Computed values

formula; space group; theory; remark; result
cubic MgO(100) deposited on hexagonal SrAgP(10-10); -; r2SCAN+rVV10 with HSE06 band edges; -; "valence band step from SrAgP to MgO -3.43 eV; conduction band step from SrAgP to MgO 2.32 eV"
Cmcm V2B3(010) on I4/mmm Ba2HfS4(001); -; r2SCAN+rVV10; this method failed a lab check: work of separation; work of separation per unit area 1.40 J/m^2
hexagonal Ge3Lu5(10-11) slab; #193; r²SCAN; -; surface energy γ 1.51 J/m^2
PbBi2Te4 on antimonene; -; r2SCAN+rVV10 with HSE06 band edges; unreliable, as it has next to no gap; conduction band step from antimonene to PbBi2Te4 -1.48 eV
tetragonal SrHCl(001) deposited on tetragonal SnO2(110); -; r2SCAN+rVV10 with HSE06 band edges; -; "valence band step from SnO2 to SrHCl 1.73 eV; conduction band step from SnO2 to SrHCl 3.91 eV"
vertical PtSeS/PbI2 heterostructure of monolayers; -; r2SCAN+rVV10 with HSE06 band edges; this method failed a lab check: barrier for holes; valence band step from PtSeS to PbI2 -0.0970 eV
cubic TiN(100)/cubic Cs2GeF6(110); -; r2SCAN+rVV10; this method failed a lab check: work of separation; work of separation per unit area 0.498 J/m^2
tetragonal CuBS2(110)/tetragonal Na2HgO2(001), coincidence cell 2; -; r2SCAN+rVV10; -; "work of separation per unit area 0.252 J/m^2; shortest interatomic distance across the interface 2.77 Å; interface dipole potential 0.446 eV"
Fm-3m LaBi(100) on P42/mnm MoO2(100); -; r2SCAN+rVV10; -; "work of separation per unit area 1.24 J/m^2; shortest interatomic distance across the interface 2.35 Å; ΔΦ (LaBi relative to MoO2) -2.39 eV"
Zr/AlP(001); -; r2SCAN with HSE06 band edges; "this method failed a lab check: a barrier's change between two contacts on one III–V crystal; this method failed a lab check: a barrier's change between two nitrides or other such compounds on Si or Ge"; "n-type Schottky barrier height 0.404 eV; p-type Schottky barrier height 1.85 eV"
GaN channel with an amorphous Al0.5La0.5O0.91N0.39 dielectric; -; r2SCAN with hybrid band edges; "a learned potential made the glass; this method failed a lab check: barrier for electrons"; CBO (Al0.5La0.5O0.91N0.39 minus GaN) 1.50 eV
orthorhombic GeAsSe(001) deposited on HfO2(010) (Pbca), coincidence cell 2; -; r2SCAN+rVV10 with HSE06 band edges; -; "valence band step from HfO2 to GeAsSe 1.57 eV; conduction band step from HfO2 to GeAsSe -2.16 eV"